According to r2SCAN+rVV10 on r2SCAN geometries, cleavage through a sheet of In on Rh sites in the (111) plane of Rh (Fm-3m) (4.0 In per nm² or 1 per 4 primitive cells of the plane, neutral cell, cut between atomic planes 2.19 Å apart) (remark: the same calculation in r2SCAN missed its lab check; r2SCAN probably overstates the clean faces' magnetism) has a change in relaxed ideal work of fracture per In atom (energy at the new surface minus that in the bulk, negative if embrittling) of -1.20 eV and a relative change in relaxed work of separation with respect to the pure crystal of -14.4 %.